Simulation summary

[PET-OMAD-S (machine-learned potential)] Ba6S5 (C2/m): Hill-averaged shear modulus G_H = 20.46 GPa, VRH-averaged elastic modulus E = 51.57 GPa, highest Γ-point phonon frequency of the simulation cell = 212.2 cm⁻¹, Voigt-Reuss-Hill Poisson ratio ν_VRH = 0.261, longitudinal acoustic velocity (polycrystalline average) = 3.822 km/s, isotropic aggregate V_S = 2.175 km/s
[SevenNet-l3i5 (machine-learned potential)] Ca3Zn (P4/mmm): Hill-averaged shear modulus G_H = 11.55 GPa, VRH-averaged elastic modulus E = 29.28 GPa, elastic stiffness coefficient c11 = 38.44 GPa, elastic stiffness coefficient c12 = 11.16 GPa, elastic stiffness coefficient c13 = 14.17 GPa, elastic stiffness coefficient c33 = 32.68 GPa
[BEEF-vdW] CuAu-ordered copper indium disulfide: Hill-averaged shear modulus G_H = 24.30 GPa, VRH-averaged elastic modulus E = 64.26 GPa, elastic stiffness coefficient c11 = 103.5 GPa, elastic stiffness coefficient c12 = 29.26 GPa, elastic stiffness coefficient c13 = 49.48 GPa, elastic stiffness coefficient c33 = 78.26 GPa
[PET-MAD-S 1.6 (machine-learned potential)] Ta3Nb3Pt2 (R-3), 2 + 2 superlattice: Hill-averaged shear modulus G_H = 53.40 GPa, VRH-averaged elastic modulus E = 145.8 GPa, Voigt-Reuss-Hill Poisson ratio ν_VRH = 0.365, longitudinal acoustic velocity (polycrystalline average) = 4.137 km/s, isotropic aggregate V_S = 1.908 km/s, θ_D from elastic constants = 248.2 K